First-principles data

According to r2SCAN+rVV10, Y3Zr2Sb3 [P6_3/mcm, #193] has a field gradient Vzz (Y) of -3.09 ×10²¹ V/m², a field gradient's asymmetry (Y) of 0.26, a field gradient Vzz (Zr) of -0.95 ×10²¹ V/m², a field gradient's asymmetry (Zr) of 0.00, a quadrupole coupling size (Zr) of 4.05 MHz and a highest NQR line (Zr) of 1.22 MHz. At the r2SCAN+rVV10 level, SrAl2Te4 [P4/nbm] shows a gap slope with pressure of -19.5 meV/GPa, a theoretical gap slope with log volume of 0.55 eV, a theoretical least direct gap slope with log volume of 1.39 eV and a hydrostatic bulk modulus of 28.2 GPa. According to r2SCAN+rVV10, C10H4ClNO2S2 [Pnma, #62] has a hole mass (along c) of 1.3 m_e, a hole mass (along b) of 3.5 m_e and a hole mass (along a) of 3.9 m_e. At the r2SCAN+rVV10 level, AuSnTe [Pca21] shows an interband ε2 (0.5 eV) of 56, an interband ε2 (0.75 eV) of 36, an interband ε2 (1 eV) of 18, an interband ε2 (1.25 eV) of 23, an interband ε2 (1.5 eV) of 30 and an interband ε2 (2 eV) of 26. At the HSE06 level, Ag4FeF8 [C2/m, #12] shows a theoretical gap of one spin of 3.29 eV. According to r2SCAN, Cr4ZnC2As [P-6m2, #187] has a states at the Fermi level of 0.35 per eV per atom. According to r2SCAN+rVV10, Sr2GaGeSe5 [Cmc2_1, #36] has a mean Bader basin volume (Sr) of 19.0 Å³, a mean Bader basin volume (Ga) of 14.2 Å³, a mean Bader basin volume (Ge) of 16.7 Å³ and a mean Bader basin volume (Se) of 32.1 Å³. At the r2SCAN+rVV10 shifted to the HSE06 gap level, C12H10O2PbS2 [P2_1/c, #14] shows a refractive index at 589 nm (nearly perpendicular to the ab plane) of 2.12, a refractive index at 589 nm (along b) of 2.35 and a refractive index at 589 nm (at 9° from a) of 2.47. According to r2SCAN+U+rVV10, KMo2O2Cl6 [C2/m, #12] has an electrons per atom (filled shells, K 3p) of 6.0, a band centre from the Fermi level (filled shells, K 3p) of -12.48 eV, an electrons per atom (filled shells, Mo 4d) of 3.9, a band centre from the Fermi level (filled shells, Mo 4d) of -4.19 eV, an electrons per atom (filled shells, O 2p) of 4.7 and a band centre from the Fermi level (filled shells, O 2p) of -4.57 eV. According to HSE06, NiNb2Te2O10 [P-1, #2] has a theoretical band gap of 4.0 eV. At the r2SCAN level, Mg6In2Al [P-62m, #189] shows a permittivity at 633 nm (ε1) of -34 and a permittivity at 633 nm (ε2) of 32. According to r2SCAN, Fe4Co [I4/m, #87] has a field gradient Vzz (Fe) of 0.87 ×10²¹ V/m², a field gradient's asymmetry (Fe) of 0.51, a field gradient Vzz (Co) of 0.56 ×10²¹ V/m², a field gradient's asymmetry (Co) of 0.00, a quadrupole coupling size (Co) of 5.71 MHz and a highest NQR line (Co) of 1.22 MHz. At the r2SCAN level, Ti4Fe2In5 [P2/m, #10] shows an electrons per atom (filled shells, In 5p) of 2.3 and a band centre from the Fermi level (filled shells, In 5p) of -3.19 eV. According to r2SCAN, MgIr6Ga5 [Cmmm, #65] has a colour CIELAB (L*) of 74, a colour CIELAB (a*) of 2, a colour CIELAB (b*) of 2 and a colour CIELAB (C*) of 3. At the r2SCAN level, LaCo2In5 [Immm, #71] shows an elastic constant (C44) of 28.2 GPa, an elastic constant (C55) of 36.8 GPa and an elastic constant (C66) of 51.5 GPa. According to r2SCAN, La5CoAg2 [Pbam, #55] has a field gradient Vzz (Co) of -8.75 ×10²¹ V/m², a field gradient's asymmetry (Co) of 0.62, a quadrupole coupling size (Co) of 88.9 MHz, a highest NQR line (Co) of 18.3 MHz, a field gradient Vzz (Ag) of 8.92 ×10²¹ V/m² and a field gradient's asymmetry (Ag) of 0.91. At the r2SCAN level, TaMoB2 [Amm2] shows a quadrupole coupling size (Mo) of 1.64 MHz and a highest NQR line (Mo) of 0.439 MHz. At the r2SCAN level, Sc2PTe [R3m, #160] shows a field gradient Vzz (P) of 0.17 ×10²¹ V/m², a field gradient's asymmetry (P) of 0.00, a field gradient Vzz (Te) of 5.83 ×10²¹ V/m² and a field gradient's asymmetry (Te) of 0.00. According to r2SCAN, Y3RhPt2GaSn2 [Amm2] has an interband ε2 (3 eV) of 17 and an interband ε2 (5 eV) of 8.6. According to r2SCAN, ZrMoZn4 [F-43m, #216] has a states at the Fermi level of 0.38 per eV per atom. At the r2SCAN level, YCuAs2 [I4/mmm, #139] shows an absorption of a small sphere in water (400 to 700 nm) of 15 μm²/μm³ and an absorption of a small sphere in water (700 to 1350 nm) of 5.8 μm²/μm³. According to r2SCAN+rVV10, AgIn5Se4S4 [P-42m, #111] has a distance to the next valence band of 0.00 eV. According to r2SCAN+rVV10 shifted to the HSE06 gap, C12H12CdI2N6 [P-1, #2] has a theoretical onset above band gap of 0.53 eV, an onset of direct absorption at 10 per μm of 3.09 eV, a direct absorption at 589 nm of 0.00 per μm and an efficiency of an ideal solar cell 0.5 μm thick by direct absorption of 8.3 %. According to r2SCAN, La2CoAuC [P4/mmm, #123] has a reflectance (450 nm) of 46 %, a reflectance (550 nm) of 54 %, a reflectance (633 nm) of 53 % and a reflectance (650 nm) of 53 %.